First-principles data

formula & space group & system & method & remark & result \\
\hline
Si-Si scission by NH₂O⁻(aq) (Si model cluster: SiH₂F-SiH₃) & - & plus 3 explicit H2O, etchant conc. 1 M, proceeding associatively & PBE0-D3(BJ)/SMD//B3LYP-D4 & this method missed its lab check; rough, as its top isn't a saddle & effective activation Gibbs energy at 25 °C (maximum rise above the lowest preceding minimum, reactants and off-path minima included) 71.8 kJ/mol; log10 of the pseudo-first-order Eyring rate constant per bond in s⁻¹ at 25 °C and 1 mol/L etchant 0.2 \\
molybdenum substituting for Cu at the (211) twin boundary in θ-CuAl₂ & - & segregant areal density 1.36 nm^-2 & r2SCAN & may include another fault beside the boundary & minimum Mo-Cu distance 2.51 Å; minimum Mo-Al distance 2.52 Å; grain boundary expansion relative to the clean boundary, measured along the boundary normal 0.03 Å \\
a 2-atom Nb cluster on β-Si3N4(10-10) with 4.5 NH2 and 4.5 NH per nm² & - & - & r²SCAN+rVV10 & this method missed its lab check; reactions weren't searched for, so a lower one may exist & ΔE (surface-bond-breaking vs lowest-energy intact configuration) -1.32 eV \\
loss of one H atom from adsorbed CH₃CH₂I to the Mo(110) surface, leaving CH₃CHI* and H*, at a CO precoverage of 10.7 per nm² & - & A = 1.12 nm² & rev-vdW-DF2 & not checked against measurements; the layer rearranges into a higher form than its reference, and a lower one may exist; an adsorbed state may be short-lived & reaction energy with each species adsorbed separately 0.88 eV \\
cubic Sc₂O₃ & Ia3̄, cubic & H-Mg pair (Hᵢ–Mg(Sc)), charge 0, C1 symmetry, local vibrational mode: the highest of 3, mainly a stretch of O-H & r2SCAN & - & mode kinetic energy fraction on the defect H 0.93; fractional contribution to the kinetic energy of the mode from one oxygen atom located 1.01 Å from the defect hydrogen 0.07; angle of the mode eigenvector to a ⟨111⟩ axis at the defect's hydrogen atom 17 ° \\
second transition state in the aqueous oxidation of the Si-H bond of SiF3-H by H2O2 with F⁻ & - & 3 further explicit waters, etchant at 1 mol/L, its parts already together, multistep oxidation; at this point: Si-O forms and H transfer & ωB97M-V/SMD//B3LYP-D4 & - & Wiberg bond index of the Si–H bond to the leaving group 0.82; IAO partial charge of the central Si 1.77 e; leaving H atom charge (IAO) -0.24 e; WBI(Si–O, forming) 0.08 \\
gaseous BHI & - & name: hydridoiodoboron & binary-encounter-Bethe (BEB) theory on Hartree-Fock orbitals with an ωB97M-V threshold & this method missed its lab check & maximum total EI cross section 7.75 Å² \\
amorphous Ga-Zn oxide (Ga:Zn = 1:2) & - & O atom (bonded to 3 Ga; 2.55 Å from the defect) at interstitial H (charge -1; as H on metal; nearest metals Zn at 1.7 Å, Ga at 1.7 Å, Ga at 2.7 Å, Zn at 2.8 Å and Zn at 3.1 Å) & HSE06 on r²SCAN geometries & such values missed their lab check; a learned potential made the glass; usually not the lowest form at this charge & ¹⁷O quadrupolar coupling constant C_Q 5.66 MHz \\
gaseous TiCl3(dmae) & - & name: trichloro(2-dimethylaminoethoxo)titanium & ωB97X-D3(BJ) & - & vibrational zero-point energy 4.143 eV \\
unpassivated (110) face of rutile-structured SnO₂ & - & ordered monolayer of the carboxylic acid C12H24O3 (R-COOH → RCOO* + H*, R = 11-hydroxyundecyl, H* on a surface anion) & optB88-vdW on rev-vdW-DF2 geometries & not checked against measurements; sensitive to the slab's thickness; a small difference, which magnifies errors; at one density or more, not every molecule is bonded to the surface; at one density or more, protons moved, so the layer isn't quite the equation's product & differential reaction energy per molecule from 3.11 to 4.66 molecules/nm² (negative = favorable) -2.4 eV \\
gaseous NiClBr & - & name: bromochloronickel & G0W0@ωB97X-D3(BJ)//ωB97X-D3(BJ) & not checked against measurements & binding energy of occupied level 13, counted from the highest, with levels of like energy grouped 15.9 eV; binding energy of occupied level 14, counted from the highest, with levels of like energy grouped 24.2 eV; binding energy of occupied level 15, counted from the highest, with levels of like energy grouped 25.0 eV \\
bare monoclinic ZrO2(-111) & - & band of the Hf-Cl stretch of Cl bonded to Hf (one mode per cell) at the reacting site after the step HfCl3* → HfCl2* + Cl* (earlier: HfCl4 dissociates at its bond to Cl), 1.3 nm² cell & rev-vdW-DF2 & the product may have lower forms & bond length averaged over the stretching bonds 2.334 Å \\
the aqueous cleavage of the Si-Si bond of SiH3-SiH3 (a cluster model of silicon) by water & - & no further explicit waters, etchant at 1 mol/L, direct path with no adduct & r²SCAN-D4/SMD//B3LYP-D4 & this method missed its lab check; the change with temperature is unreliable & per-bond log10 TST rate (rate in s⁻¹) in water alone at T = 80 °C -13.5; per-bond log10 TST rate (rate in s⁻¹) in water alone at T = 160 °C -9.3 \\
decomposition of surface-bound CH₃CH(CH₃)OH to surface-bound CH₃CH(CH₃)O and H on Ru(0001) with 5.9 coadsorbed Cl atoms per nm² & - & A = 1.02 nm² & harmonic transition-state theory on RPBE//rev-vdW-DF2 & may be too fast, as any rise to the separated fragments isn't counted & log10(k1/s⁻¹), forward step, T = 200 °C 3.0; log10(k1/s⁻¹), forward step, T = 300 °C 4.7; log10(k1/s⁻¹), forward step, T = 400 °C 5.9 \\
wurtzite GaN & P6₃mc, hexagonal & Mn-B pair (Mn(Ga)–B(Ga)), charge +1, spin 3/2, about C1 symmetry, nucleus: Ga with 4 N at 1.93 to 2.01 Å, 3.17 Å from the atom with the most spin & PBEsol on HSE06 geometries & - & ⁶⁹Ga quadrupole coupling constant 21.6 MHz; atomic spin population (Voronoi partitioning) 0.008 electrons \\
HfSiO4 & I41/amd & B on Si's site next to Y on Hf's site, charge 0, atom: B with 4 O at 1.38 to 1.54 Å, part of the defect & PBEsol ΔSCF on r²SCAN geometries & such values missed their lab check, which had only other elements & B 1s core-level binding energy shift relative to substitutional B on the Si site in charge state -1 0.94 eV \\